First-principles data

CuAlSSe (I212121), Cl-for-S substitution, 1 in 8 by DFT (r2SCAN) (remark: doubtful) → lattice constant a 5.503 Å, lattice constant b 5.489 Å, lattice constant c 10.76 Å, mean distance from the doped site to its 4 nearest neighbours 2.757 Å
HP2-SiS2 (P21/c), Li-for-Si substitution (site 2 of 3), 1 in 12 by HISS (remark: doubtful) → calculated widest gap near the Fermi level 2.071 eV